Crystal & System & Theory & Remark & Segregation energy from a substitutional site in bulk Rh (negative if bound) (most stable site) [eV] \\
\hline
Ag at the Σ3 (112)[1-10] symmetric tilt grain boundary in fcc Rh & one solute atom per 0.71 nm² & r²SCAN & this method missed its lab check & -0.38 \\
Re at the coincidence interface of Rh(111) with Ti-terminated TiN(111) & one solute atom per 1.00 nm², matched at 16:13 surface cells, rotated by 13.9°, TiN strained by -0.4% and -0.4% & PBEsol & not checked against measurements; an idealized interface, with no sites tried inside the TiN & 0.18 \\